{"formula": "PdPtCu2", "sg": "R3m", "xc": "r2SCAN meta-GGA", "average Bader volume of Pd [Å³]": 15.2, "average Bader volume of Pt [Å³]": 16.3, "average Bader volume of Cu [Å³]": 11.3}
{"formula": "Zr₃PS₃", "sg": "I4₁32", "xc": "r2SCAN meta-GGA", "average Bader volume of Zr [Å³]": 13.2, "average Bader volume of P [Å³]": 22.5, "average Bader volume of S [Å³]": 26.5}
{"formula": "Cs2BaZn3F12", "sg": "R-3m", "xc": "r2SCAN meta-GGA", "average Bader volume of Cs [Å³]": 35.2, "average Bader volume of Ba [Å³]": 23.1, "average Bader volume of Zn [Å³]": 7.6, "average Bader volume of F [Å³]": 14.9}
{"formula": "FeNb₂P", "sg": "P2₁/m", "xc": "r2SCAN meta-GGA", "average Bader volume of Nb [Å³]": 14.2, "average Bader volume of Fe [Å³]": 13.7, "average Bader volume of P [Å³]": 16.9}
{"formula": "Au₂Sc₂Y", "sg": "P4/mbm", "xc": "r2SCAN meta-GGA", "average Bader volume of Y [Å³]": 21.0, "average Bader volume of Sc [Å³]": 12.5, "average Bader volume of Au [Å³]": 32.4}
{"formula": "IrRhTi", "sg": "P6₃/mmc", "xc": "r2SCAN meta-GGA", "average Bader volume of Ti [Å³]": 8.6, "average Bader volume of Rh [Å³]": 16.1, "average Bader volume of Ir [Å³]": 18.2}
{"formula": "Hf4C2BiAs", "sg": "P-6m2", "xc": "r2SCAN meta-GGA", "average Bader volume of Hf [Å³]": 13.3, "average Bader volume of C [Å³]": 14.9, "average Bader volume of Bi [Å³]": 29.7, "average Bader volume of As [Å³]": 22.9}
{"formula": "Ni₂Sr₃Si₃", "sg": "Cmcm", "xc": "r2SCAN meta-GGA", "average Bader volume of Sr [Å³]": 20.1, "average Bader volume of Ni [Å³]": 18.9, "average Bader volume of Si [Å³]": 26.1}
{"formula": "Bi₃Ti₁₃", "sg": "Amm2", "xc": "r2SCAN meta-GGA", "average Bader volume of Ti [Å³]": 16.3, "average Bader volume of Bi [Å³]": 30.1}
{"formula": "Pt₄Ge₂Bi₃", "sg": "C2/m", "xc": "r2SCAN meta-GGA", "average Bader volume of Pt [Å³]": 21.9, "average Bader volume of Ge [Å³]": 14.6, "average Bader volume of Bi [Å³]": 24.9}
{"formula": "InMgLa", "sg": "P6̄2m", "xc": "r2SCAN meta-GGA", "average Bader volume of La [Å³]": 27.0, "average Bader volume of Mg [Å³]": 10.8, "average Bader volume of In [Å³]": 48.3}
{"formula": "Fe₂₀Ti₃B₆", "sg": "Fm3̄m", "xc": "r2SCAN meta-GGA", "average Bader volume of Ti [Å³]": 9.7, "average Bader volume of Fe [Å³]": 11.3, "average Bader volume of B [Å³]": 9.0}